Crystal	Symmetry	Case	Theory	Remark	Result
SnCu₂Zr	P6₃/mmc	(101̄0) facet, film thickness 7.4 Å	HSE06	-	average DOS within approximately ±0.2 eV of the Fermi level 0.366 states/eV per atom
Sn₂AuSr	Cmcm	-	v2-sregTM	doubtful	average DOS within approximately ±0.2 eV of the Fermi level 0.316 states/eV per atom
AlGaAu₂Ca	P4/nmm	-	optPBE-vdW	-	average DOS within approximately ±0.2 eV of the Fermi level 0.437 states/eV per atom
BaCa6	R-3	(11-20) surface, 8.2 Å film	MS-PBEl	-	average DOS within approximately ±0.2 eV of the Fermi level 1.426 states/eV per atom
Al₃In₂RhY₃	P6̄2m	(101̄0) facet, film thickness 6.2 Å	HSE12	doubtful	average DOS within approximately ±0.2 eV of the Fermi level 0.571 states/eV per atom
SnTaSe₂	P6₃/mmc	(112̄0) facet, film thickness 5.1 Å	r2SCAN	-	average DOS within approximately ±0.2 eV of the Fermi level 0.531 states/eV per atom
Ni₅Mn	Cmmm	(010) facet, film thickness 10.5 Å	PBEsol	-	average DOS within approximately ±0.2 eV of the Fermi level 1.546 states/eV per atom; spin polarization around the Fermi energy -10.66 %; maximum local spin moment 2.830 μB
Sn₂In₃PdCa₃	P6̄2m	(101̄0) facet, film thickness 13.1 Å	r2SCAN	doubtful	average DOS within approximately ±0.2 eV of the Fermi level 0.486 states/eV per atom
VScB₄	-	(112̄0)-oriented film, roughly 8 angstroms thick	MS1	-	average DOS within approximately ±0.2 eV of the Fermi level 0.325 states/eV per atom
La5IrGa2	Pbam	(010) surface, 18.1 Å film	r2SCAN	-	average DOS within approximately ±0.2 eV of the Fermi level 0.993 states/eV per atom
Ag₃Mg	-	(0001)-oriented film, about 7 Å thick, with copper in place of the outermost silver	BLYP	doubtful	average DOS within approximately ±0.2 eV of the Fermi level 0.514 states/eV per atom
Fe₃As	P6₃/mmc	(0001) facet, film thickness 10.5 Å	HSE06	-	average DOS within approximately ±0.2 eV of the Fermi level 0.237 states/eV per atom; spin polarization around the Fermi energy -42.65 %; maximum local spin moment 3.251 μB